Calculated properties

* (001) K₂NaNbSe₄ surface (space group I4̄2m, #121), 10.9 Å thick film: HSE06 theoretical smallest direct gap 2.253 eV